{"formula": "rhombohedral BeMnS2", "sg": "R3m, #160", "xc": "r²SCAN", "net spin moment [μB per atom]": 0.00}
{"formula": "LiGdHfO4", "sg": "I-4m2", "xc": "r²SCAN", "ρ [g/cm³]": 7.09, "energy relative to competing phases [meV atom⁻¹]": 159, "atomization energy per atom [eV atom⁻¹]": 6.62}
{"formula": "tetragonal Ba2VO4", "sg": "I4/mmm, #139", "xc": "r²SCAN+U", "bulk modulus [GPa]": 102}
{"formula": "tetragonal ZrBe12", "sg": "I4/mmm, #139", "xc": "r²SCAN", "V/N [Å3/atom]": 9.1}
{"formula": "MoMn2B4", "sg": "Immm", "case": "double counting: fixed, kelvin: 600", "xc": "PBEsol+DMFT at 600 K with a fixed double counting, paramagnetic", "energy gap from paramagnetic DMFT [eV]": 0.0, "long-lived local magnetic moment (DMFT) [μ_B]": 1.50, "DMFT instantaneous local magnetic moment [μ_B]": 2.37}
{"formula": "tetragonal ScKr2F7(110) surface", "sg": "P4mm, #99", "xc": "r²SCAN", "surface formation energy [J m⁻²]": 0.20}
{"formula": "hexagonal WRe2C2(20-21) surface", "sg": "P6_3/mmc, #194", "xc": "r²SCAN", "surface formation energy [J m⁻²]": 3.76}
{"formula": "rhombohedral MnRu3Si4", "sg": "R3, #146", "xc": "r²SCAN", "net spin moment [μB per atom]": 0.46}